Computed values

Ag3GeSe2S2 (C2) / r2SCAN meta-GGA / field gradient Vzz (S): 12.0 ×10²¹ V/m² / field gradient's asymmetry (S): 0.07 / quadrupole coupling size (S): 20.2 MHz / highest NQR line (S): 10.1 MHz
Pd7As2Se2 (C2/m) / r2SCAN meta-GGA / field gradient Vzz (As): 2.34 ×10²¹ V/m² / field gradient's asymmetry (As): 0.82 / quadrupole coupling size (As): 17.6 MHz / highest NQR line (As): 9.75 MHz / field gradient Vzz (Se): -18.0 ×10²¹ V/m² / field gradient's asymmetry (Se): 0.46
Li4Sc3USe8 (R-3m) / r2SCAN meta-GGA / field gradient Vzz (Sc): 0.44 ×10²¹ V/m² / field gradient's asymmetry (Sc): 0.97 / quadrupole coupling size (Sc): 2.34 MHz / highest NQR line (Sc): 0.451 MHz
Au2Cs6HCl3 (C2/m) / r2SCAN+rVV10 / field gradient Vzz (H): 0.01 ×10²¹ V/m² / field gradient's asymmetry (H): 0.11 / quadrupole coupling size (H): 0.0007 MHz / highest NQR line (H): 0.0005 MHz
silver manganese chloride (Ag3MnCl8) (C2/m) / r2SCAN+U+rVV10 / field gradient Vzz (Mn): 3.54 ×10²¹ V/m² / field gradient's asymmetry (Mn): 0.33 / quadrupole coupling size (Mn): 28.2 MHz / highest NQR line (Mn): 8.29 MHz
intermetallic VPd5Pt6 (Cmmm) / r2SCAN meta-GGA / field gradient Vzz (V): 0.85 ×10²¹ V/m² / field gradient's asymmetry (V): 0.23 / quadrupole coupling size (V): 1.06 MHz / highest NQR line (V): 0.227 MHz
LuWO4Cl (P-1) / r2SCAN meta-GGA / field gradient Vzz (Cl): 4.37 ×10²¹ V/m² / field gradient's asymmetry (Cl): 0.78 / quadrupole coupling size (Cl): 8.64 MHz / highest NQR line (Cl): 4.74 MHz
SnTa4GeC2 (P-6m2) / r2SCAN meta-GGA / field gradient Vzz (C): -0.03 ×10²¹ V/m²
intermetallic HfPd5 (Cmmm) / r2SCAN meta-GGA / field gradient Vzz (Hf): 3.28 ×10²¹ V/m² / field gradient's asymmetry (Hf): 0.59 / quadrupole coupling size (Hf): 267 MHz / highest NQR line (Hf): 55.1 MHz
intermetallic SrMg11Pd (C2/m) / r2SCAN meta-GGA / field gradient Vzz (Sr): 1.17 ×10²¹ V/m² / field gradient's asymmetry (Sr): 0.56 / quadrupole coupling size (Sr): 8.65 MHz / highest NQR line (Sr): 1.40 MHz / field gradient Vzz (Pd): -1.62 ×10²¹ V/m² / field gradient's asymmetry (Pd): 0.77
VK2Br2F4 (Fmmm) / r2SCAN+U / field gradient Vzz (F): 6.47 ×10²¹ V/m² / field gradient's asymmetry (F): 0.09
intermetallic ScMg8Pt6 (R-3) / r2SCAN meta-GGA / field gradient Vzz (Sc): 4.86 ×10²¹ V/m² / field gradient's asymmetry (Sc): 0.00 / quadrupole coupling size (Sc): 25.8 MHz / highest NQR line (Sc): 5.54 MHz
NiMgBN (P4/nmm) / r2SCAN meta-GGA / field gradient Vzz (Mg): -0.36 ×10²¹ V/m² / field gradient's asymmetry (Mg): 0.00 / quadrupole coupling size (Mg): 1.75 MHz / highest NQR line (Mg): 0.524 MHz / field gradient Vzz (Ni): 6.15 ×10²¹ V/m² / field gradient's asymmetry (Ni): 0.00
CuC10N2H8I2Cl2 (P-1) / r2SCAN+rVV10 / field gradient Vzz (Cl): 12.0 ×10²¹ V/m² / field gradient's asymmetry (Cl): 0.39 / quadrupole coupling size (Cl): 23.7 MHz / highest NQR line (Cl): 12.1 MHz
zirconium palladium silicide (ZrPdSi) (Pnma) / r2SCAN meta-GGA / field gradient Vzz (Zr): -3.50 ×10²¹ V/m² / field gradient's asymmetry (Zr): 0.15 / quadrupole coupling size (Zr): 14.9 MHz / highest NQR line (Zr): 4.45 MHz / field gradient Vzz (Si): 2.02 ×10²¹ V/m² / field gradient's asymmetry (Si): 0.16
intermetallic Eu3Pd2 (R-3) / r2SCAN meta-GGA / field gradient Vzz (Pd): -6.83 ×10²¹ V/m² / field gradient's asymmetry (Pd): 0.44 / quadrupole coupling size (Pd): 109 MHz / highest NQR line (Pd): 31.6 MHz
CrF3·3H2O (R3m) / r2SCAN+U+rVV10 / field gradient Vzz (F): 7.86 ×10²¹ V/m² / field gradient's asymmetry (F): 0.63
strontium gallium antimonide (Sr3Ga2Sb4) (C2/c) / r2SCAN+rVV10 / field gradient Vzz (Ga): 2.13 ×10²¹ V/m² / field gradient's asymmetry (Ga): 0.74 / quadrupole coupling size (Ga): 8.81 MHz / highest NQR line (Ga): 4.79 MHz
Cr(O2)F4 (P-1) / r2SCAN+rVV10 / field gradient Vzz (Cr): 11.9 ×10²¹ V/m² / field gradient's asymmetry (Cr): 0.54 / quadrupole coupling size (Cr): 43.2 MHz / highest NQR line (Cr): 22.6 MHz / field gradient Vzz (O): 12.9 ×10²¹ V/m² / field gradient's asymmetry (O): 0.30
lanthanum manganese iron silicide (La2MnFeSi4) (Amm2) / r2SCAN meta-GGA / field gradient Vzz (Mn): 0.19 ×10²¹ V/m² / field gradient's asymmetry (Mn): 0.96 / quadrupole coupling size (Mn): 1.55 MHz / highest NQR line (Mn): 0.413 MHz / field gradient Vzz (Fe): 3.13 ×10²¹ V/m² / field gradient's asymmetry (Fe): 0.44
AcTl2SbS4 (Imma) / r2SCAN+rVV10 / field gradient Vzz (Ac): -28.1 ×10²¹ V/m² / field gradient's asymmetry (Ac): 0.29 / field gradient Vzz (Sb): -2.34 ×10²¹ V/m² / field gradient's asymmetry (Sb): 0.90 / quadrupole coupling size (Sb): 30.8 MHz / highest NQR line (Sb): 8.27 MHz
W2AlB2 (P4/mbm) / r2SCAN meta-GGA / field gradient Vzz (B): -0.58 ×10²¹ V/m² / field gradient's asymmetry (B): 0.42 / quadrupole coupling size (B): 0.574 MHz / highest NQR line (B): 0.295 MHz
La2YBi2 (P4/mbm) / r2SCAN+rVV10 / field gradient Vzz (La): 4.39 ×10²¹ V/m² / field gradient's asymmetry (La): 0.43 / quadrupole coupling size (La): 21.9 MHz / highest NQR line (La): 4.60 MHz / field gradient Vzz (Y): -0.84 ×10²¹ V/m² / field gradient's asymmetry (Y): 0.17
AlBaSi4O3N5 (Cmc2_1) / r2SCAN meta-GGA / field gradient Vzz (Ba): 18.4 ×10²¹ V/m² / field gradient's asymmetry (Ba): 0.14 / quadrupole coupling size (Ba): 105 MHz / highest NQR line (Ba): 52.7 MHz / field gradient Vzz (Al): -3.09 ×10²¹ V/m² / field gradient's asymmetry (Al): 0.64
C13H9FN4O4 (P-1) / r2SCAN+rVV10 / field gradient Vzz (F): 27.1 ×10²¹ V/m² / field gradient's asymmetry (F): 0.19
iron nickel nitride (Fe3Ni2N) (P4_132) / r2SCAN meta-GGA / field gradient Vzz (N): 0.99 ×10²¹ V/m² / field gradient's asymmetry (N): 0.00 / quadrupole coupling size (N): 0.490 MHz / highest NQR line (N): 0.367 MHz
C26H28Cl2CuN4Se4 (P-1) / r2SCAN+rVV10 / field gradient Vzz (Cu): -6.26 ×10²¹ V/m² / field gradient's asymmetry (Cu): 0.02 / quadrupole coupling size (Cu): 33.3 MHz / highest NQR line (Cu): 16.6 MHz / field gradient Vzz (Cl): 12.8 ×10²¹ V/m² / field gradient's asymmetry (Cl): 0.25
Ni8Pt2Zn (C2/m) / r2SCAN meta-GGA / field gradient Vzz (Zn): -0.52 ×10²¹ V/m² / field gradient's asymmetry (Zn): 0.91 / quadrupole coupling size (Zn): 1.53 MHz / highest NQR line (Zn): 0.412 MHz
C14H12CoF2O6 (P2_1/c) / r2SCAN+rVV10 / field gradient Vzz (Co): 10.5 ×10²¹ V/m² / field gradient's asymmetry (Co): 0.72 / quadrupole coupling size (Co): 107 MHz / highest NQR line (Co): 21.6 MHz / field gradient Vzz (F): 27.0 ×10²¹ V/m² / field gradient's asymmetry (F): 0.20
intermetallic Y2Pt3Al (P6_3/mmc) / r2SCAN meta-GGA / field gradient Vzz (Y): 1.79 ×10²¹ V/m² / field gradient's asymmetry (Y): 0.00 / field gradient Vzz (Al): -0.92 ×10²¹ V/m² / field gradient's asymmetry (Al): 0.00 / quadrupole coupling size (Al): 3.28 MHz / highest NQR line (Al): 0.984 MHz
K2Sb4O7 (C2/c) / r2SCAN meta-GGA / field gradient Vzz (K): 4.16 ×10²¹ V/m² / field gradient's asymmetry (K): 0.36 / quadrupole coupling size (K): 6.06 MHz / highest NQR line (K): 3.10 MHz
intermetallic ScRhAl (P-62m) / r2SCAN meta-GGA / field gradient Vzz (Sc): -1.09 ×10²¹ V/m² / field gradient's asymmetry (Sc): 0.05 / quadrupole coupling size (Sc): 5.82 MHz / highest NQR line (Sc): 1.25 MHz / field gradient Vzz (Al): -0.82 ×10²¹ V/m² / field gradient's asymmetry (Al): 0.65